Computed values

Task: estimate the DFT (PBEsol) result for the band of the bend of CH bonded to two C and Ru (the 3rd highest in wavenumber of 7 such; one mode per cell) at the reacting site after the step RuCp2 → C10H9Ru* + H* (RuCp2 dissociates at a C-H bond of a ring) on Ir(111)-(2×2)-O (fcc hollow, 1/4 ML) (1.0 nm² supercell) (remark: not checked against measurements; the product may have lower forms).
Answer: infrared intensity (per cell, field normal to the surface) 0.0 km/mol

Task: estimate the HSE06 on r²SCAN+rVV10 geometries result for tetragonal P42/nmc Hf0.5Zr0.5O2 with Ho substituting 12.5% of the cation sites and charge-compensating vacancies on 3.12% of the O sites (stress-free, Hf14Zr14Ho4O62 SQS supercell, one configuration) (remark: not checked against measurements; 4f levels left out).
Answer: theoretical band gap (counting any defect levels) 5.65 eV

Task: estimate the rev-vdW-DF2 result for an ordered monolayer of the phosphonic acid C6H7O3P (R-PO(OH)2 → RPO3H* + H*, R = phenyl, H* on a surface anion) on bare tetragonal SrTiO3(001), TiO2-ended (grafting density 3.3 molecules/nm², 1 per simulation cell) (remark: this kind of calculation missed its lab check; such tilts were far too large).
Answer: tilt of the tails from the surface normal 26 degrees

Q: What does r²SCAN+rVV10 give for a shorted capacitor of polar (Pca21) ZrO2 (001) between W(110) electrodes (8 cation planes thick, bcc W strained to fit the film, abrupt single-domain model, polarization counted from cubic fluorite, with 1/2 N added for each outermost cation at its top interface, at the top electrode) (remark: this method missed its lab check; includes any change in the interface's bonding)?
A: The change in the electron barrier on polarization switching (pointing away from the electrode minus toward it) is 0.02 eV and the effective screening length is 0.002 Å.

Task: estimate the r²SCAN on r²SCAN+rVV10 geometries result for a free-standing (001) slab of antipolar orthorhombic (Pbca) Hf0.5Zr0.5O2 with 6 cation layers (indexed on a 10.0 × 5.2 × 5.1 Å cell, Hf and Zr in alternate planes, bare, doped with 1 Ge for Hf per 53 Å² cell, dopants in the second cation layer) (remark: not checked against measurements).
Answer: solution energy (taking up rutile GeO2 and giving off monoclinic HfO2) 0.302 eV per Ge and change on doping in the vacuum-level step (face near the dopants minus far face) 0.99 eV

Task: estimate the r²SCAN+rVV10 result for the reaction O-H* + Zr(NMe2)4 → O-Zr(NMe2)3* + HNMe2 (first ligand exchange) on wurtzite-phase ZnO(10-10) carrying 3.0 terminal OH/nm², 3.0 bridging OH/nm² and 3.0 H2O/nm² (surface cell area 1.34 nm²).
Answer: length of the new Zr-O bond in the product 2.10 Å

Q: What does DFT (r2SCAN) give for an O atom (bonded to 4 In; 3.25 Å from the defect) at interstitial H (charge +1; as a hydroxyl; nearest metals Zn at 2.4 Å, In at 2.6 Å, Zn at 2.8 Å, In at 2.9 Å and In at 2.9 Å) in indium zinc oxide (amorphous, 2 In per 1 Zn) (remark: such values missed their lab check; a learned potential made the glass)?
A: The quadrupole coupling C_Q of ¹⁷O is -1.93 MHz and the field-gradient asymmetry η is 0.23.

Q: What does r²SCAN+rVV10 on rescaled rev-vdW-DF2 geometries give for Rh in place of one Al atom 5.5 Å below the Al-terminated γ-TiAl(110) surface (indices of the four-atom cell) (remark: the same calculation in rev-vdW-DF2 missed its lab check on pure metals; the slab may have a lower magnetic state)?
A: The substitution energy (Rh taken from solid Rh, Al returned to solid Al) is -0.51 eV.

Q: What does DFT (r2SCAN) give for C on B's site next to N on B's site in h-BN in P63/mmc (at the measured lattice, charge -1, C1 symmetry, atom: the defect's C, with 3 N as neighbours) (remark: the structure may be metastable in r2SCAN)?
A: The on-site force constant (stiffest axis, with all other atoms held) is 73.7 eV/Å², the on-site force constant (middle axis, with all other atoms held) is 48.1 eV/Å² and the on-site force constant (softest axis, with all other atoms held) is 17.9 eV/Å².

Task: estimate the ωB97M-V//ωB97X-D3(BJ) result for the gas-phase protolysis Ni(CH2CHCH2)Cp + H2O2 → Ni(OOH)Cp + CH3CHCH2 (remark: this method missed its lab check on transition metals' reaction enthalpies).
Answer: reaction enthalpy at 298 K 0.6 kJ/mol, Gibbs energy of reaction at 100 °C and 1 bar -15.3 kJ/mol, Gibbs energy of reaction at 200 °C and 1 bar -19.3 kJ/mol, Gibbs energy of reaction at 300 °C and 1 bar -23.2 kJ/mol and Gibbs energy of reaction at 400 °C and 1 bar -27.0 kJ/mol

Task: estimate the DFT (PBEsol) result for a single Zn adatom on the Pd(111) surface.
Answer: distance to the nearest Pd atom (at its lowest site) 2.45 Å, height above the clean surface's outermost atom (at its lowest site) 1.85 Å, Bader charge (at its lowest site) 0.40 e, magnitude of its Hirshfeld spin moment (at its lowest site) 0.00 μB and energy in the hcp hollow less that in the fcc hollow -0.014 eV

Task: estimate the transition-state theory on r²SCAN+rVV10 result for a single Fe adatom on clean AlN(10-10) (remark: this method missed its lab check on barriers; a lower route may have been missed).
Answer: rate per path of hopping in the easiest direction (25 °C) 6.3e+06 s⁻¹, rate per path of hopping in the easiest direction (100 °C) 8.4e+07 s⁻¹, rate per path of hopping in the easiest direction (250 °C) 1.6e+09 s⁻¹ and rate per path of hopping in the easiest direction (400 °C) 8.4e+09 s⁻¹